Simulation summary

CsCuLa<sub>2</sub>Se<sub>3</sub>Te (space group Cmcm) by r²SCAN+rVV10 -> bulk modulus K 40 GPa
(001)-oriented Lu<sub>2</sub>N<sub>4</sub>O<sub>3</sub>Si<sub>3</sub> surface (space group P-42<sub>1</sub>m) by DFT-r2SCAN -> surface energy σ 1.85 J m⁻²
N<sub>2</sub>SnZn (space group P-4m2) by r²SCAN+rVV10 -> net magnetization 0.00 Bohr magnetons per atom
Pd<sub>4</sub>Te (space group P-42<sub>1</sub>c) by DFT (LDA) -> net magnetization 0.00 Bohr magnetons per atom
(0001)-oriented N<sub>6</sub>Sc<sub>7</sub>Zr<sub>2</sub> surface (space group P-31m) by r²SCAN+rVV10 -> E<sub>vac</sub> − E<sub>F</sub> 4.60 eV
GeI<sub>4</sub>Li<sub>2</sub> (space group R-3m) by r²SCAN+rVV10 -> volume per atom 33.4 Å^3/atom
Zn2Ti5O12 (space group P63mc) by DFT-HSE06 -> net magnetization 0.00 Bohr magnetons per atom
Sr9Ti4O17 (space group I4/mmm), (001) surface by DFT-r2SCAN -> valence band maximum below the vacuum level 4.04 eV
C<sub>11</sub>Lu<sub>6</sub>Nb<sub>6</sub> (space group C2/m) by DFT-r2SCAN -> G-modulus 119 GPa, Young modulus 297 GPa
As<sub>2</sub>S<sub>2</sub>Te (space group P2<sub>1</sub>/c), H interstitial (H<sub>i</sub>) by r²SCAN+rVV10, against HSE06's band edges -> donor level below the CBM 0.84 eV, E<sub>A</sub> − E<sub>V</sub> 1.17 eV, depth ΔE of the deepest defect level from the closer of E<sub>c</sub> and E<sub>v</sub> 0.84 eV, formation energy of H_i⁺ at the VBM 0.36 eV
Bi2Al8O15 (space group C2/c) by DFT-r2SCAN -> ΔH<sub>f</sub> -2.88 eV per atom
ZnUO₄ (space group No. 14) by DD-r²SCANH with spin-orbit coupling -> difference between the lowest direct and fundamental band gaps (E<sub>dir</sub> − E<sub>g</sub>) in DD-r2SCANH 0.07 eV
Li4Ca3Ge2N6 (space group C2/m), (20-1) surface by r²SCAN+rVV10 -> valence band maximum below the vacuum level 3.68 eV
Ca<sub>2</sub>Li<sub>4</sub>S<sub>3</sub>Si<sub>2</sub> (space group R-3m) by DFT-r2SCAN -> bulk modulus K 51 GPa
In2TiTe4 (space group I-4) by r²SCAN+rVV10 -> maximum magnetic moment on an individual atom 1.43 μB, magnetization 0.00 T, FM stabilisation energy against the most favourable competing order -25 meV per magnetic atom
Ti5C3O2 (space group C2/m) by DFT-r2SCAN -> ΔH<sub>f</sub> -1.78 eV per atom